* a-Si3N4 with 4.3 NH2/nm² and 4.3 NH/nm², reaction N-[C3H7Cl2Si]* + MoCl5 → N-MoCl4* + [C3H7Cl2Si]Cl at a full inhibitor layer of trichloro(propyl)silane (bound by Si(nPr)Cl3 + H* → SiC3H7Cl2* + HCl; 2.6 per nm²), less one molecule per cell,, 1.16 nm² of surface per supercell: r2SCAN+rVV10 (remark: not checked against measurements; from a constrained structure, not a true saddle; its edge-sharing tetrahedra may be unusually reactive; one patch of a glass that a learned potential made; the slab has a lower form) transition-state energy (relative to the separated reactants) 1.85 eV, activation barrier (from the adsorbed state) 2.60 eV
* clean Si(001)-(2×1) with a subsurface C atom under the reaction site, reaction PH3(g) → PH2* + H* (dissociative adsorption) at the two atoms of one dimer (bare Si and bare Si), slab model with a 2.36 nm² lateral cell: HSE06-D3(BJ)//r2SCAN+rVV10 (remark: r2SCAN+rVV10 missed its lab check on barriers) transition-state energy (relative to the separated reactants) -0.63 eV, reverse barrier 2.02 eV
* bare Cu(111) slab, reaction [C2H3O2]* + HfCp2Cl2 → Cl* + [C2H3O2]Hf(C5H5)2Cl* (HfCp2Cl2 = dichlorobis(cyclopentadienyl)hafnium) at a full inhibitor layer of acetic acid (bound by AcOH → C2H3O2* + ½ H2; 6.7 per nm²), less one molecule per cell,, 1.48 nm² of surface per supercell: rev-vdW-DF2//r2SCAN+rVV10 (remark: not checked against measurements) transition-state energy (relative to the separated reactants) 0.74 eV, activation barrier (from the adsorbed state) 1.21 eV, reaction energy (from the separated reactants to the adsorbed products) -0.86 eV
* a-SiO2 with an OH site density of 4.1 sites/nm², reaction O-H* + InMe3 → O-InMe2* + CH4 (InMe3 = trimethylindium) at a full inhibitor layer of (dimethylamino)trimethylsilane (bound by SiMe3(NMe2) + H* → SiC3H9* + C2H7N; 2.8 per nm²), 1.45 nm² of surface per supercell: rev-vdW-DF2//r2SCAN+rVV10 (remark: not checked against measurements; one patch of a glass that a learned potential made; the slab has a lower form) transition-state energy (relative to the separated reactants) 0.89 eV, activation barrier (from the adsorbed state) 1.32 eV, shift of the transition-state energy by the inhibitor (inhibited less uninhibited surface, each at its best site) 1.39 eV, reaction energy (from the separated reactants to the adsorbed products) -0.47 eV, reaction energy (from the separated reactants to the separated products) -0.85 eV
* amorphous Al2O3 with 7.2 OH per nm², reaction Mo(cht)(CO)3 → Mo(cht)(CO)2* + CO (Mo(cht)(CO)3 = tricarbonyl(cycloheptatriene)molybdenum) at a full inhibitor layer of acetylacetone (enol) (bound by Hacac + OH* → C5H7O2* + H2O; 3.6 per nm²), less one molecule per cell,, 1.11 nm² cell: r2SCAN+rVV10 (remark: not checked against measurements; a lower path may exist; an unconfirmed saddle; one patch of a glass that a learned potential made; the slab has a lower form) transition-state energy (relative to the separated reactants) 2.01 eV, activation barrier (from the adsorbed state) 2.74 eV, shift of the transition-state energy by the inhibitor (inhibited less uninhibited surface, each at its best site) 1.81 eV
* bare Ru(0001) slab, reaction HfCl4 → HfCl3* + Cl* at a full inhibitor layer of methanesulfonic acid (bound by MeSO3H → CH3SO3* + ½ H2; 5.7 per nm²), less one molecule per cell,, 1.57 nm² of surface per supercell: rev-vdW-DF2//r2SCAN+rVV10 (remark: not checked against measurements; a lower path may exist; from a constrained structure, not a true saddle; includes a rearrangement of the surface; the inhibitors move aside, over an unknown barrier; the top may be a constrained point on the way into the layer) transition-state energy (relative to the separated reactants) -0.19 eV, shift of the transition-state energy by the inhibitor (inhibited less uninhibited surface, each at its best site) 2.14 eV
* a-HfO2 with an OH site density of 6.7 sites/nm², reaction O-H* + MoO2Cl2 → O-MoO2Cl* + HCl at a full inhibitor layer of (dimethylamino)trimethylsilane (bound by SiMe3(NMe2) + H* → SiC3H9* + C2H7N; 2.5 per nm²), less one molecule per cell,, 1.19 nm² of surface per supercell: HSE06-D3(BJ)//r2SCAN+rVV10 (remark: not checked against measurements; one patch of a glass that a learned potential made) transition-state energy (relative to the separated reactants) -1.02 eV, activation barrier (from the adsorbed state) 0.73 eV, shift of the transition-state energy by the inhibitor (inhibited less uninhibited surface, each at its best site) 0.14 eV, reaction energy (from the separated reactants to the adsorbed products) -1.38 eV, reaction energy (from the separated reactants to the separated products) -0.94 eV
* bare W(110) slab, reaction [C2H3O2]* + HfCp2Me2 → Me* + [C2H3O2]Hf(C5H5)2Me* (HfCp2Me2 = bis(cyclopentadienyl)dimethylhafnium) at a full inhibitor layer of acetic acid (bound by AcOH → C2H3O2* + ½ H2; 7.4 per nm²), 1.48 nm² of surface per supercell: r2SCAN+rVV10 (remark: not checked against measurements; from a constrained structure, not a true saddle) transition-state energy (relative to the separated reactants) 6.69 eV, activation barrier (from the adsorbed state) 7.18 eV